Cu2O(100) with 5.6 bridging OH per nm² (a model of copper's native oxide), carrying the product of O-H* + MoOF4 → O-MoOF3* + HF, H2 adsorbed, 1.43 nm² cell, gas at 10 Pa / transition-state theory on HSE06-D3(BJ)//r2SCAN+rVV10 (remark: not checked against measurements; its electronic state is in doubt; the precursor's own reaction is doubtful) / log10 of the equilibrium site occupancy (fraction of sites) by the intact molecule at 250 °C, neglecting reactions: -7.2